When Sn_Se in cinnabar-type HgSe (space group P3_221, trigonal) (1 in 12) is calculated with rMS-RPBEl (remark: doubtful: it includes the strain energy of another functional's geometry), the energy of substitution is 1.2 eV. We ran DFT-PBEsol on BaCa2Mg2Sn2 (space group R-3m, rhombohedral) and found that its average DOS within approximately ±0.4 eV of the Fermi level is 0.273 states/eV per atom. When WPt3 (space group P6_3/mmc, hexagonal) is calculated with DFT-PBEsol, the R(589 nm) is 57.71 %, the n(589 nm) is 4.314, the absorption index k at 589 nm is 3.545, the n(193 nm) is 1.436 and the absorption index k at 193 nm is 2.127. We ran DFT-r2SCAN on NbIr5Ga4(110) surface (space group P4/mmm, tetragonal) (6.2 Å film) and found that its vacuum work function is 4.9 eV. We ran DFT-HSE06 on Cu_Ag in Au5Ag (space group P4/mmm, tetragonal) (1 in 4) and found that its average DOS within approximately ±0.4 eV of the Fermi level is 0.238 states/eV per atom. We ran v2-sregTM on the (101) surface of W3MoCr2 (space group P4/mmm) (11.6 Å film) and found that its vacuum work function is 4.3 eV. We ran HSE06+D3 on Sb2SSeTe (space group Cm, monoclinic) and found that its calculated bandgap is 0.5 eV. When Sc2ZnAl2 (space group P4/mbm, tetragonal) is calculated with DFT-PBEsol, the lowest zone-center optical phonon frequency (negative if imaginary) is 30.56 cm-1. We ran DFT-PBEsol on Mg_i (q = 0) in SrMg6Zn4 (space group P-6m2, hexagonal) (33-atom cell) and found that its average DOS within approximately ±0.4 eV of the Fermi level is 0.367 states/eV per atom. We ran DFT-PBEsol on the (100) surface of Ga4NPAs2 (space group I-42m) (8.0 Å film) and found that its vacuum work function is 4.6 eV. When Cd4HgS5 (space group Imm2, orthorhombic) is calculated with DFT-r2SCAN, the harmonic average of the effective mass of holes over crystal directions is 0.323 mₑ. We ran r2SCAN+SOC on Zr6N5(110) surface (space group C2/m, monoclinic) (9.3 Å film) and found that its average DOS within approximately ±0.2 eV of the Fermi level is 0.450 states/eV per atom. We ran r2SCAN+rVV10 on Ge_Al (q = 0) (next to 1 Al and 2 Ge) in Sr3Al2SnGe (space group Imm2, orthorhombic) (35-atom cell, from the pure elements) (remark: doubtful: it includes the strain energy of another functional's geometry) and found that its defect formation energy is -0.2 eV. We ran DFT-PBEsol on Cu3Sn2Bi (space group P6_3/mmc, hexagonal) and found that its average DOS within approximately ±0.4 eV of the Fermi level is 0.394 states/eV per atom. We ran DFT-r2SCAN on Mg2YPd(001) surface (space group Cmcm, orthorhombic) (4.1 Å film) and found that its vacuum work function is 3.0 eV. We ran DFT-PBEsol on Ca4Au5In (space group P4/mmm, tetragonal) and found that its calculated bandgap is 0.0 eV.